DFT results

crystal & symmetry & case & functional & remark & result & lab value \\
\hline
CuMgVO4 & Cmcm & - & DFT (r2SCAN) & - & net spin moment 0.00 μ_B/atom & - \\
Zn5In2Te8 & C2 & temperature: 300, grain: 20 & DFT (r2SCAN) & - & r2SCAN BTE lattice thermal conductivity along c at 300 K 4.94 W/mK & - \\
monoclinic Mg2CrNb2O8 & C2/c & - & hybrid DFT (HSE06) & - & theoretical bandgap 0.85 eV & - \\
Sr4InO5 & I4 & - & r2SCAN+rVV10 & - & net spin moment 0.00 μ_B/atom & - \\
orthorhombic Ca2PrSi4 & Immm & - & DFT (r2SCAN) & - & compression modulus 70 GPa & - \\
ZrCuSiAs-type LaZnAsO & - & - & DFT (r2SCAN) & - & net spin moment 0.00 μ_B/atom & - \\
monoclinic Y6As5 & C2/m & - & DFT (PBEsol) & - & compression modulus 71 GPa & - \\
hexagonal antiperovskite Ba3BiN & - & - & hybrid DFT (HSE06) & - & net spin moment 0.00 μ_B/atom & - \\
monoclinic TlZrF5 & P21/c & - & r2SCAN+rVV10 & - & crystal density 6.35 g/cm3; energy relative to the most stable decomposition products -14 meV per atom; cohesive energy 5.35 eV/atom & density = 6.12 g/cm³ (single crystal) \\
FeCoNi3 & Cmcm & - & DFT (r2SCAN) & - & enthalpy of formation -0.08 eV/atom & - \\
orthorhombic MnScGaS4 & Pnma & - & DFT (r2SCAN) & - & crystal density 3.43 g/cm3; energy relative to the most stable decomposition products 21 meV per atom; cohesive energy 4.51 eV/atom & - \\
monoclinic Na2ZnGeO4 & Pc & - & DFT (r2SCAN) & - & theoretical bandgap 3.31 eV & - \\
tetragonal ordered InSb0.5P0.5 & I-42d & - & hybrid DFT (HSE06) & - & theoretical direct band gap 0.70 eV; crystal density 5.30 g/cm3; energy relative to the most stable decomposition products 27 meV per atom & - \\
AgZn6Ga6 & Immm & (121) surface & DFT (r2SCAN) & perhaps lowered by a distortion & surface energy σ 0.43 J m-2 & - \\
CaFe2O4-type BaDy2O4 & - & - & r2SCAN0, of the electrons alone, at long wavelengths & - & birefringence δ 0.028; index of refraction 1.925 & - \\
tetragonal Y3Sn & P42/n & - & DFT (r2SCAN) & - & theoretical bandgap 0.00 eV & - \\